Simulation summary

When Hf incorporated on the Al sublattice (11-fold site) in Cu<sub>2</sub>Al<sub>3</sub> (P-3m1) (1 in 27) is calculated with hybrid DFT (HSE06), the electronic DOS in a window of about ±0.4 eV centered on the Fermi energy is 0.242 states/eV per atom. When La2PdAgGe2 (P-6m2) is calculated with hybrid DFT (HSE06), the electronic DOS in a window of about ±0.4 eV centered on the Fermi energy is 0.406 states/eV per atom. We ran hybrid DFT (HSE06) on Zr incorporated on the W sublattice (site 1 of 3) in W<sub>5</sub>Mo<sub>2</sub>C<sub>7</sub> (P-6m2) (20% Zr) and found that its electronic DOS in a window of about ±0.4 eV centered on the Fermi energy is 0.220 states/eV per atom. When CaRu<sub>2</sub>P<sub>2</sub> (I4/mmm) is calculated with DFT-PBEsol, the electronic DOS in a window of about ±0.4 eV centered on the Fermi energy is 0.319 states/eV per atom.